Calculated properties

## Mg2PdAl (space group P63/mmc), (0001) surface, 8.6 Å film
DFT (PBEsol) results
density of states within about 0.2 eV of the Fermi energy: 0.324 states/eV per atom

## orthorhombic ordered Ge0.5Si0.5O2 (space group Pmmm), Cl-for-O substitution (next to 3 Ge), 1/32 substitution
mBEEF results
calculated maximum gap around the Fermi energy: 3.099 eV
calculated ε(lowest unoccupied) − ε(highest occupied): 0.000 eV

## Ta5Mo2 (space group R-3m)
PET-OMAD-S (machine-learned potential) results
elastic tensor component C44: 56.42 GPa
Hill-averaged Poisson ratio: 0.383

## monoclinic Fe2Pd8Au(001) surface (space group C2/m), film 11.8 angstroms in thickness
DFT (PBEsol) results
density of states within about 0.2 eV of the Fermi energy: 0.771 states/eV per atom
near-E_F spin polarization: -44.59 %
largest atomic spin magnetic moment: 3.391 Bohr magnetons

## TiTa5Pt2 (space group P-4m2), neutral Ta vacancy (next to 2 Ti), 32-atom cell
hybrid DFT (HSE06) results
density of states within about 0.4 eV of the Fermi energy: 0.514 states/eV per atom

## CsHgFCl2 (space group P21/m), (010) surface, 11.2 Å film
MS-B86bl results
E_vac − E_CBM: 3.1 eV

## Sc2CoSiGe (space group C2/m), Zr substituting for Sc (6-fold site), 1 in 12
PET-MAD-S 1.6 (machine-learned potential) results
energy of substitution: 0.1 eV

## rhombohedral Hf6NbC7 (space group R-3m), neutral C vacancy (site 1 of 4), 42-site supercell, all Δμ = 0 relative to the elemental phases
MACE-MPA-0 (machine-learned potential) results
formation energy E_f: 0.8 eV